DFT results

formula & symmetry & case & method & remark & result \\
\hline
Gd2S3-type yttrium(III) oxide & - & +1.6% biaxial strain in the (001) plane, other dimensions held & DFT (r2SCAN) & - & mean distance to the nearest neighbour 2.282 Å; shortest distance from O to its first shell of neighbours 2.248 Å; longest distance from O to its first shell of neighbours 2.663 Å \\
CaMg3Ti4N8 & P1 & - & PET-MAD-S 1.6 (machine-learned potential) & - & shear modulus (Hill average) 45.79 GPa; Young's modulus (Hill average) 122.0 GPa; Poisson's ratio (Hill average) 0.332; longitudinal speed of sound in a polycrystal 7.374 km/s; transverse speed of sound in a polycrystal 3.701 km/s; elastic Debye temperature 526.5 K \\
Cd$_{3}$ZnS$_{2}$Te$_{2}$ & Pm, No. 6 & - & DFT (r2SCAN) & - & formation energy -0.66 eV/atom \\
FeNb$_{2}$Ga$_{2}$ intermetallic & P4/mbm, No. 127 & - & DFT-PBEsol & - & volume 15.3 Å³/atom \\
magnesium tin boride MgSnB$_{4}$ & P6/mmm, No. 191 & - & mBEEF & - & density of states within about 0.2 eV of the Fermi level 0.232 states/eV per atom \\
calcium cobalt nickel silicide Ca$_{2}$Co$_{3}$NiSi$_{4}$ & C222, No. 21 & - & BEEF-vdW & - & density of states within about 0.2 eV of the Fermi level 0.543 states/eV per atom \\
Sr2CaSnO & P4/mmm & - & DFT-PBEsol & without LO-TO splitting & highest zone-center phonon frequency 281 cm-1 \\
C$_{4}$H$_{8}$Cl$_{2}$N$_{8}$Zn & P2$_{1}$/c, No. 14 & at 1.5 GPa & HSE06+D3(BJ) & - & mean electron effective mass 2.29 m_e \\
C$_{3}$H$_{3}$N$_{7}$S$_{3}$ & P-1, No. 2 & - & r2SCAN+D3(BJ) & - & volume 13.5 Å³/atom \\
InGeTe$_{3}$ & P-31m, No. 162 & - & N12-SX & - & theoretical smallest direct gap 1.284 eV \\
AgIn$_{5}$ intermetallic & I4/mcm, No. 140 & - & HSEsol & - & volume 24.1 Å³/atom \\
ZrSiC2 & P63mc & - & DFT (LDA) & - & hole mass (harmonic mean over directions) 0.212 m_e \\